First-principles data

We ran r2SCAN+rVV10 on C₂H₄ on the chlorinated monoclinic HfO₂(1̄11) slab, terminal Cl at 2.3 nm⁻² and bridging Cl at 6.9 nm⁻² (molecular adsorption, coverage 0.76 nm⁻²) and found that its closest nonbonded contact between adsorbate C and surface Cl is 3.30 angstrom, its maximum adsorption-induced C–C bond length change is 0.001 angstrom and its largest Δd(C-H) on adsorption is 0.001 angstrom.